First-principles data

Q: What does DFT-HSE06 give for Sc₇TaW₁₂O₄₈ in P1?
A: The theoretical lowest direct bandgap is 0.62 eV.

Task: estimate the r2SCAN+rVV10, against HSE06's band edges result for Ag on Mg's site in Mg5Te4Se in P3m1.
Answer: acceptor ionization energy 0.91 eV and deepest defect transition level, from the nearer of the VBM and CBM 0.91 eV

Task: estimate the PBEsol against the same mixture relaxed again result for Zr4CoCu in P4/mcc (compare: mixture).
Answer: PBEsol energy relative to the mixture of competing phases -51 meV/atom

Task: estimate the DFT-r2SCAN result for SrRh₂Ga₃ in P6/mmm.
Answer: density 7.65 g/cm³, decomposition energy (negative if stable) 108 meV/atom, atomization energy per atom 4.16 eV/atom and density of states at the Fermi level 0.51 per eV per atom

Q: What does DFT-PBEsol give for a TiTc₂Sb(110) slab in Fm3̄m?
A: The surface energy γ is 2.19 J/m^2.

Task: estimate the r2SCAN+rVV10 result for CoNbO₄ in I4₁md.
Answer: magnetic moment 0.00 Bohr magnetons per atom

Task: estimate the DFT-r2SCAN result for a Fe₁₃Ge₂(110) slab in P1̄.
Answer: surface energy γ 2.12 J/m^2

Task: estimate the DFT-r2SCAN result for Sr₃Au₄Ge₄ in Immm.
Answer: bulk elastic modulus 68 GPa

Q: What does DFT-r2SCAN give for Zr₂V₃Si₄ in P2₁/c (face: (1 0 0))?
A: The average surface energy γ_avg of the Wulff particle is 2.29 J/m^2, the Wulff area fraction of the main facet family is 19 %, the flatness of the equilibrium crystal habit is 1.08, the degree of elongation of the equilibrium particle shape is 1.02, the sphericity of the equilibrium crystal shape is 0.96 and the E_form (5 nm NP) is -0.567 eV/atom.

Q: What does DFT-HSE06 give for SrAlSiN3 in Cc?
A: The theoretical energy band gap is 4.60 eV.

Q: What does DFT-r2SCAN give for MoOsZn₄ in F4̄3m?
A: The modulus of rigidity (G) is 86 GPa and the Young's modulus E is 223 GPa.

Task: estimate the DFT-r2SCAN result for a SnSiSe₄(100) slab in I4̄.
Answer: surface energy γ 0.40 J/m^2

When CuScO2 (phase not stated) is measured, the optical gap is 3.3 eV.
Task: estimate the DD-RSH-CAM with spin-orbit coupling result for hexagonal delafossite copper scandium oxide.
Answer: theoretical energy band gap 4.67 eV

Q: What does r2SCAN+rVV10 give for Ti₃Zn₂N in P4₁32?
A: The modulus of rigidity (G) is 109 GPa and the Young's modulus E is 267 GPa.

Q: What does DFT-r2SCAN give for Zr₁₅VSi₁₆ in Cm (remark: the magnetic order is undecided)?
A: The maximum local magnetic moment is 0.66 μB, the magnetisation μ0M is 0.01 T and the abs(P(EF)) is 15 %.

Q: What does r2SCAN, against HSE06's band edges give for Ge on As's site in Mg2Si2As3P in C2?
A: The donor ionisation energy (EC − ED) is 1.76 eV, the acceptor ionization energy is 0.98 eV, the deepest defect transition level, from the nearer of the VBM and CBM is 0.86 eV, the peak emission energy Eem of the defect is 0.77 eV and the classical carrier capture barrier ΔEb is 0.72 eV.